Crystal, Symmetry, System, Functional, Remark, Result
baddeleyite-type hafnia, -, "(Si_Hf–Oᵢ) defect complex, charge -1, spin 1/2, about C1 symmetry, nucleus: O with 1 O at 1.98 Å and 3 Hf at 2.14 to 2.16 Å, with the most spin", DD-PBE0 on HSE06 geometries, this charge is never the stable one, Fermi contact hyperfine coupling a_iso of ¹⁷O -60.4 MHz; ¹⁷O dipolar hyperfine coupling T (A∥ = a_iso + 2T) -77.0 MHz; ¹⁷O quadrupolar coupling constant CQ -5.99 MHz; N↑ − N↓ in the atom's Voronoi cell 0.463 electrons
quartz (silicon dioxide), "P3₂21, #154", "Fe_Si, charge +1, spin 3/2, about C2 symmetry, nucleus: O with 1 Fe at 1.69 Å and 1 Si at 1.69 Å, 1.69 Å from the atom with the most spin, mean of 2 alike", DFT-HSE06, -, Fermi contact hyperfine coupling a_iso of ¹⁷O -13.2 MHz; ¹⁷O dipolar hyperfine coupling T (A∥ = a_iso + 2T) 9.96 MHz; ¹⁷O quadrupolar coupling constant CQ -8.31 MHz; electric field gradient asymmetry parameter 0.19; N↑ − N↓ in the atom's Voronoi cell 0.030 electrons; s-orbital spin population in the atom's PAW sphere 0.004 electrons
θ-Al2O3, C2/m, "N on O's site, charge +2, spin 1/2, on the O site with 3 Al at a mean 1.83 Å, about C1 symmetry, nucleus: O with 4 Al at 1.81 to 2.10 Å, 3.01 Å from the atom with the most spin", DFT-HSE06, -, Fermi contact hyperfine coupling a_iso of ¹⁷O -3.44 MHz; ¹⁷O dipolar hyperfine coupling T (A∥ = a_iso + 2T) -2.14 MHz; ¹⁷O quadrupolar coupling constant CQ -1.13 MHz; electric field gradient asymmetry parameter 0.61; N↑ − N↓ in the atom's Voronoi cell 0.012 electrons; p contribution to the site's PAW-sphere spin magnetisation 0.009 electrons